DFT results

Compound; Symmetry; System; lab value; Theory; Remark; Result
hexagonal GaN; -; +3.6% (11-20) biaxial strain; unstrained GaN (P63mc): band gap 3.39 eV (bulk); PBEsol; -; calculated smallest direct gap 1.258 eV
HfSnSSe3; -; sheet, -1.5% biaxial strain in its plane; -; PBEsol; -; work function 5.7 eV
hexagonal VHfS₄; P-6m2; +0.8% (0001) biaxial strain; -; LDA; -; "density of states within about 0.2 eV of the Fermi level 0.425 states/eV per atom; spin polarisation near the Fermi level -50.69 %; largest spin moment on one atom 0.639 μB"
hexagonal InTi₂N; P6₃/mmc; -; -; r2SCAN; -; volume 14 Å³/atom
PbO; -; freestanding sheet, uniaxial strain εyy = +3%, y in-plane and ⊥ shortest lattice vector; -; PBE; -; "mean distance to the nearest neighbour 2.335 Å; height between the outermost atoms 2.392 Å; shortest distance from Pb to its first shell of neighbours 2.335 Å; longest distance from Pb to its first shell of neighbours 2.371 Å; transverse strain in the plane -2.961 %"
trigonal ordered GaP₀.₂₅As₀.₅Sb₀.₂₅; P3m1; -; -; GFN1-xTB (tight binding); -; volume 25 Å³/atom
rhombohedral ordered MgSe₀.₂Te₀.₈; R3m; -; -; MACE-MPA-0 (machine-learned potential); -; "shear modulus (Hill average) 12.91 GPa; Young's modulus (Hill average) 34.89 GPa; elastic constant C11 60.05 GPa; elastic constant C12 30.42 GPa; elastic constant C13 26.27 GPa; elastic constant C33 65.74 GPa"
W2CuAl5; P4/mmm; +1.6% uniaxial strain along [100]; -; PBEsol; -; "density of states within about 0.2 eV of the Fermi level 0.127 states/eV per atom; energy relative to the unstrained cell 1.846 meV/atom; uniaxial stress, positive in tension 2.764 GPa"
orthorhombic ordered In₀.₅Ga₀.₅Te; I222; +1.5% uniaxial deformation along [100]; -; PBE; -; "longest distance from Ga to its first shell of neighbours 3.644 Å; mean transverse strain -0.383 %"
In3Al3P2As4; Cm; -; -; PET-OMat-S (machine-learned potential); -; "shear modulus (Hill average) 33.47 GPa; Young's modulus (Hill average) 84.76 GPa"
rhombohedral Al₅ScN₆; R32; -; -; PBE0; -; calculated band gap 4.7 eV
hexagonal Ga₂Li₃Ag₃; P-6m2; -; -; PBEsol; -; volume 16 Å³/atom
MnZnSe2; P-6m2; -; -; LDA; doubtful: it includes the strain energy of another functional's geometry; formation energy -0.1 eV/atom
body-centered tetragonal Sn; I4/mmm; +1.2% (110) biaxial strain; -; PBEsol; -; "density of states within about 0.2 eV of the Fermi level 0.519 states/eV per atom; mean Fermi velocity 15.40 10⁵ m/s; mean in-plane stress, positive in tension 0.716 GPa"
trigonal Zr₂HfN₃; P-3m1; -3% (0001) biaxial strain; -; RPBE; -; calculated band gap 0.0 eV
orthorhombic CoNi₃Fe₃Mn; Pmm2; at 6 gigapascals; -; r2SCAN; -; volume 11 Å³/atom
monoclinic ordered Hf₀.₅Ti₀.₅O₂; Pc; -0.5% uniaxial deformation along [100]; -; PBE; -; "energy relative to the unstrained cell 0.257 meV/atom; uniaxial stress, positive in tension -1.285 GPa"
La3Ga2Al2Cl; Cm; +1.6% uniaxial strain along [010]; -; PBEsol; -; "longest distance from Cl to its first shell of neighbours 3.122 Å; mean transverse strain -0.362 %"
hexagonal CoMnSc₁₂Te₄; P-62m; at 6 gigapascals; -; AM05; -; density of states within about 0.4 eV of the Fermi level 0.960 states/eV per atom
monoclinic Mo₂NbZr; P2/m; -; -; PBE; -; density of states within about 0.2 eV of the Fermi level 1.119 states/eV per atom
gamma''-FeN; -; -; -; r2SCAN; doubtful; "density of states within about 0.2 eV of the Fermi level 0.550 states/eV per atom; mean Fermi velocity 4.074 10⁵ m/s"
chalcopyrite MgSiN₂; I-42d; -; -; PBEsol; -; volume 11 Å³/atom
InTe; -; freestanding sheet, uniaxial strain εyy = +1%, y in-plane and ⊥ shortest lattice vector; -; AM05; -; electron affinity 3.9 eV
rhombohedral NiPtCu₂; R3m; -; -; EAM (force field); -; lowest optical phonon at the zone centre (negative if imaginary) 60.85 cm⁻¹